DFT results

Task: estimate the SOGGA result for Cu substituting for Zn (site 2 of 3) in Ba2Zn4AlSn3 (C222) (1 in 12) (remark: doubtful: it includes the strain energy of another functional's geometry).
Answer: substitution energy 0.24 eV

Task: estimate the hybrid DFT (HSE06) result for Al incorporated on the Si sublattice (AlSi) in Mn1 Nb2 Si2 (P4/mbm) (1 out of 12) (remark: not the ground state).
Answer: density of states within about 0.4 eV of the Fermi level 0.295 states/eV per atom, spin polarisation near the Fermi level 51.03 %, net spin moment of the cell 18.39 μB and largest spin moment on one atom 3.933 μB

Q: What does HSE12 give for Ag1 Ga1 P2 Se6 (P-31c)?
A: The calculated band gap is 1.82 eV.
In experiments on Ag1 Ga1 P2 Se6 (α, orthorhombic, Pbca), the band gap is 2.6 eV.

Q: What does DFT (PBEsol) give for the (100) surface of UPS (P4/nmm) (14.8 Å film)?
A: The density of states within about 0.2 eV of the Fermi level is 1.755 states/eV per atom, the spin polarisation near the Fermi level is 73.89 % and the largest spin moment on one atom is 1.839 μB.

Task: estimate the DFT (PBEsol) result for the (101) face of Al4 La1 Y5 (P4/mmm) (10.5-Å-thick slab).
Answer: calculated band gap 0.00 eV

Task: estimate the hybrid DFT (HSE06) result for the (11-20) face of Al3 In1 N2 P2 (P3m1) (8.8-Å-thick slab).
Answer: calculated smallest direct gap 1.159 eV

Q: What does HSEsol give for a 2D slab of Bi1 F1 S1?
A: The calculated widest gap near the Fermi level is 2.703 eV and the calculated gap between filled and empty levels is 2.703 eV.

Task: estimate the HSEsol result for Ga2 Pd1 Ru1 (P4/mmm).
Answer: calculated band gap 0.00 eV

Task: estimate the hybrid DFT (HSE06) result for In3GaNAs3 (P1).
Answer: density of states within about 0.4 eV of the Fermi level 0.052 states/eV per atom

Task: estimate the PET-OMat-S (machine-learned potential) result for I incorporated on the Se sublattice (ISe) in Cd1 Se1 Te5 Zn5 (P3m1) (1 out of 4).
Answer: substitution energy 0.81 eV

Task: estimate the DFT (r2SCAN) result for the (101) face of Ag4 Pd1 Zn5 (P4/mmm) (9.1-Å-thick slab).
Answer: work function 4.08 eV

Q: What does DFT (LDA) give for neutral interstitial C (C_i) in Cu2 Mg1 Sr1 (P6_3/mmc) (pure-element reservoirs, 32-atom supercell) (remark: doubtful: it includes the strain energy of another functional's geometry)?
A: The formation energy is 1.78 eV.

Task: estimate the hybrid DFT (HSE06) result for Al1 Co1 Rh1 Ru1 (P3m1) (remark: doubtful: it includes the strain energy of another functional's geometry).
Answer: formation energy -0.36 eV per atom

Q: What does DFT (r2SCAN) give for Ba2 O9 Pb1 Zr3 (C2) (remark: doubtful)?
A: The hole mass (harmonic mean over directions) is 1.459 m_e.

Q: What does hybrid DFT (HSE06) give for W incorporated on the Ti sublattice (WTi) in ilmenite NiTiO3 (R-3) (1 out of 8) (remark: not the ground state; doubtful: it includes the strain energy of another functional's geometry)?
A: The substitution energy is 5.17 eV.

Q: What does SG4 give for Al incorporated on the Sn sublattice (AlSn) (next to 3 Ge and 1 Sn) in Ge3 Si2 Sn3 (Pm) (1 out of 12) (remark: doubtful: it includes the strain energy of another functional's geometry)?
A: The substitution energy is 0.24 eV.

Q: What does DFT (r2SCAN) give for O4 Ta1 Ti1 (P2/c)?
A: The density of states within about 0.4 eV of the Fermi level is 0.278 states/eV per atom, the spin polarisation near the Fermi level is 93.99 % and the largest spin moment on one atom is 0.710 μB.

Task: estimate the HSE12 result for the (100) face of Al2 B2 Fe3 (Cmmm) (5.8-Å-thick slab).
Answer: calculated band gap 0.00 eV

Task: estimate the hybrid DFT (HSE06) result for the (001) surface of YNiO3 (Pnma) (7.7 Å film).
Answer: net magnetic moment 0.20 μB per atom

Task: estimate the DFT (PBEsol) result for the (100) face of Ga1 Mg1 Ru1 (Amm2) (6.3-Å-thick slab).
Answer: work function 4.37 eV

Q: What does hybrid DFT (HSE06) give for the (110) surface of NbMo2Pt (Ama2) (6.1 Å film) (remark: doubtful: it includes the strain energy of another functional's geometry)?
A: The surface energy is 2.85 J/m².

Q: What does hybrid DFT (HSE06) give for Nb1 O9 Sr3 Ti2 (P-3m1)?
A: The density of states within about 0.4 eV of the Fermi level is 0.166 states/eV per atom.

Task: estimate the DFT (PBEsol) result for Al1 Ir2 Mo1 (P4/mmm) (remark: without LO-TO splitting).
Answer: highest zone-center phonon frequency 370 cm⁻¹

Q: What does r2SCAN+D3(BJ)-ATM+SOC give for neutral interstitial Cu (Cu_i) in B6 P5 Sb1 (Cm) (48-atom supercell)?
A: The calculated widest gap near the Fermi level is 0.717 eV and the calculated gap between filled and empty levels is 0.000 eV.

Q: What does DFT (r2SCAN) give for Co2 Cu3 Ni1 W2 (Fmmm)?
A: The volume is 12.1 Å³ per atom.

Q: What does hybrid DFT (HSE06) give for Br3 I1 K2 Te1 (Fmm2)?
A: The formation energy is -1.20 eV per atom.

Task: estimate the rVV10 result for a 2D slab of Hf1 Mo1 Se10 Sn3 (Cm) (2-layer).
Answer: cleavage energy 0.43 J/m²

Q: What does DFT (r2SCAN) give for Lu substituting for Y (3-fold site) in Y3InN2 (P63/mmc) (1 in 18)?
A: The lattice constant a is 3.502 Å, the lattice constant c is 21.28 Å, the mean distance from the doped site to its 3 nearest neighbours is 2.320 Å and the change in volume per atom is -0.552 %.

Task: estimate the MACE-MPA-0 (machine-learned potential) result for Al1 O4 Sr2 (I4/mmm).
Answer: lowest optical phonon at the zone centre (negative if imaginary) 113.7 cm⁻¹

Task: estimate the rSCAN result for the (010) face of Mg1 Pb2 S1 Se2 (Imm2) (11.8-Å-thick slab) (remark: doubtful: it includes the strain energy of another functional's geometry).
Answer: surface energy 0.16 J/m²

Q: What does hybrid DFT (HSE06) give for a (100)-oriented film of Ca1 P1 Ru1 (slab thickness of about 12 Å, indexed in the ordered cell, Ca atoms nearest the surface replaced with Mg)?
A: The work function is 4.08 eV.

Q: What does DFT (PBEsol) give for Co1 Pt2 Rh12 (I4/m)?
A: The density of states within about 0.4 eV of the Fermi level is 1.409 states/eV per atom, the spin polarisation near the Fermi level is 0.67 %, the highest zone-centre vibration of the computed cell is 239.9 cm⁻¹, the largest spin moment on one atom is 1.778 μB and the energy of mixing from PtRh4 and CoRh4 in the I4/m structure is -0.302 meV/atom.